Compound, Space group, System, Theory, Remark, Result
La₆CoPd₂, #14, (011) surface, "PET-MAD, on structures that it relaxed and DFT didn't", "on (011), next to La", "barrier to splitting adsorbed H2 by a learned potential, which relaxed the structures 0.01 eV; transition-state energy for splitting H2 by a learned potential, which relaxed the structures -0.23 eV"
ZrIr₂Si₂, #139, (001) surface, "PET-MAD, on structures that it relaxed and DFT didn't", "on (001), next to Si and Zr", "barrier to splitting adsorbed H2 by a learned potential, which relaxed the structures 0.35 eV; transition-state energy for splitting H2 by a learned potential, which relaxed the structures -0.22 eV; energy of H2's fragments side by side by a learned potential, which relaxed the structures -0.77 eV"
alpha-MoSi₂, #139, (110) surface, "PET-MAD, on structures that it relaxed and DFT didn't", "on (110), next to Mo", "barrier to splitting adsorbed H2 by a learned potential, which relaxed the structures 0.30 eV; transition-state energy for splitting H2 by a learned potential, which relaxed the structures -0.39 eV"